Within HSE06, interstitial copper near the interface between amorphous SiO₂ and the underlying amorphous InGaZnO₄ (depth of 0.2 Å in amorphous InGaZnO₄ from interface 2, 4 O neighbor(s) in charge state +3, 2 O neighbor(s) in charge state +1) (remark: one site in one model; not converged with the cell's size) is found to have a U_eff (q = +2) of 2.46 eV.

Within rev-vdW-DF2, the reaction SiCl₂N(C(CH₃)(NCH(CH₃)₂))(CH(CH₃)₂)* → iPr-amd* + SiCl₂* on Ni/Si-terminated NiSi(010) (axes b < a < c) (iPr-amd: N,N'-diisopropylacetamidinate) (remark: the surface itself rearranges) is found to have a transition-state N–Si bond length for the bond being broken of 2.12 Å, a TS imaginary mode frequency with a frozen slab (absolute value) of 24 cm^-1, a Bader charge on the adsorbate in the transition state (net) of -0.52 e and a ZPVE correction to the forward barrier height of 0.03 eV.

The complex formed by a substitutional hafnium impurity at the lanthanum site and a vacant oxygen site in hexagonal lanthanum oxide (charge 0, spin 1/2, on the O site with 4 La at a mean 2.39 Å, about Cs symmetry, nucleus: La with 7 O at 2.37 to 2.88 Å, 3.75 Å from the atom with the most spin, mean of 2 alike) was studied in PBEsol on HSE06 geometries (remark: hardly checked against measurements for such a metal; this charge is never the stable one; the orbital term is left out, and may be large; the isotropic part lacks core polarization), where its ¹³⁹La isotropic hyperfine coupling constant equals -8.05 MHz and its lanthanum-139 axial hyperfine parameter b (with A∥ = a + 2b) equals 2.50 MHz.

Within GGA-PBEsol, the band of the Mo-N stretch of N bonded to Mo and Si (mixed with the Si-N stretch of N bonded to Mo and Si; twist of NH2 bonded to two Si; one mode per cell) at the reacting site before the step N-MoCl4* + NH3 → N-MoCl3(NH2)* + HCl (earlier: MoCl5 binds at N-H and loses Cl as HCl; one surface proton had also moved) on β-Si3N4(0001) with 6.0 NH2 and 6.0 NH per nm² (1.5 nm² cell) is found to have a mean length of the bonds involved in the stretch of 1.731 Å.